1. RuCu5 in R32: PBEsol density of states within about 0.2 eV of the Fermi energy 0.825 states/eV per atom, modulus of rigidity (Hill average) 58.23 GPa, VRH Young's modulus 158.5 GPa, C11 284.4 GPa, C12 170.5 GPa, C13 120.2 GPa
2. monoclinic Sc4Ge2Br3Cl in No. 8: r2SCAN+D3(BJ) density of states within about 0.2 eV of the Fermi energy 0.108 states/eV per atom
3. cubic perovskite SrFeO3 in Pm-3m, +3% biaxial strain in the (110) plane: rVV10 density of states within about 0.2 eV of the Fermi energy 0.252 states/eV per atom, spin polarization around the Fermi energy -28.63 %, largest local magnetic moment (spin contribution) 2.857 μB, energy difference ΔE with respect to the unstrained lattice 18.71 meV/atom, average in-plane stress (σxx + σyy)/2 (tensile > 0) 8.572 GPa; vs observed: unstrained SrFeO3 (perovskite, Pm-3m): ordered moment 2.7 μB (for Fe, 77 K, helical spin structure)
4. rhombohedral ordered In1.5Al0.5Te3 in No. 146: PBEsol density of states within about 0.2 eV of the Fermi energy 0.115 states/eV per atom
5. LaPtIn3 in I4mm, -1% biaxial strain in the (001) plane: r2SCAN density of states within about 0.2 eV of the Fermi energy 0.438 states/eV per atom, energy difference ΔE with respect to the unstrained lattice 0.377 meV/atom, average in-plane stress (σxx + σyy)/2 (tensile > 0) -0.480 GPa
6. cubic ZrPdCuSn intermetallic in No. 216: r2SCAN density of states within about 0.2 eV of the Fermi energy 0.337 states/eV per atom, mean carrier speed at the Fermi energy 6.793 10⁵ m/s
7. monoclinic CsAgF5 (cesium silver fluoride) in No. 12: PBEsol density of states within about 0.2 eV of the Fermi energy 0.074 states/eV per atom
8. trigonal BaMgAu2Ga2 intermetallic in No. 164: MGGAC density of states within about 0.2 eV of the Fermi energy 0.418 states/eV per atom
9. orthorhombic TaNbMn intermetallic in No. 74: HSE06 (remark: doubtful: it relaxed to a cell whose proportions differ from the given one's by over 8%) density of states within about 0.2 eV of the Fermi energy 0.629 states/eV per atom, spin polarization around the Fermi energy 40.44 %, largest local magnetic moment (spin contribution) 3.473 μB
10. Mg3Co2Cu in Cmmm: mBEEF density of states within about 0.2 eV of the Fermi energy 0.396 states/eV per atom
11. tetragonal Ti6In2N (titanium indium nitride) in No. 123: LDA density of states within about 0.2 eV of the Fermi energy 1.223 states/eV per atom
12. tetragonal Ta2Pt intermetallic in No. 140: PBEsol density of states within about 0.2 eV of the Fermi energy 0.718 states/eV per atom, modulus of rigidity (Hill average) 111.6 GPa, VRH Young's modulus 291.9 GPa, C11 389.0 GPa, C12 218.7 GPa, C13 137.6 GPa